At the HSE06+D3(BJ) level, a sheet of monoclinic ordered Zr0.5Ti0.5Se2 (C2/m) (1 layer) (remark: doubtful: this k-mesh is coarse for a metal) shows an ionization energy of 5.77 eV. According to DFT-PBEsol, the (10-11) surface of ilmenite-type ZnTiO3 (R-3) (12.5 Å film) has an ionization energy of 6.74 eV. According to BEEF-vdW, a sheet of monoclinic CaCl6Mn (C2) (2 layers) has an ionization energy of 8.10 eV. According to DFT-PBEsol, the (110) surface of RbIn4I5 (I4/m) (7.7 Å film) has an ionization energy of 5.11 eV. According to HISS, a β-F6Na2Th(10-10) slab (20.7 Å film) has an ionization energy of 10.29 eV. According to SCAN, a sheet of monoclinic F6InRh (C2/m) (1 layer) has an ionization energy of 7.72 eV. According to HSE03, a tetragonal Cs2F4V(100) slab (I4/mmm) (10.6 Å film) (remark: not the ground state) has an ionization energy of 2.39 eV. According to HSE06+D3, a sheet of ZrPtSSe3 (Pm) (2 layers) (remark: doubtful) has an ionization energy of 5.69 eV. At the DFT (LDA) level, a sheet of monoclinic BiSbSnTe4 (P2/m) (1 layer) shows an ionization energy of 5.01 eV. According to DFT-HSE06, a β-NaFeO2-type cadmium germanium nitride(010) slab (6.9 Å film) has an ionization energy of 6.28 eV. According to TASK, an orthorhombic Ge2Si(100) slab (Cmc21) (11.8 Å film, hydrogen-capped) has an ionization energy of 4.50 eV. At the PBEsol+D3(BJ) level, a sheet of rhombohedral As2SSe2 (R-3m) (1 layer) shows an ionization energy of 5.27 eV.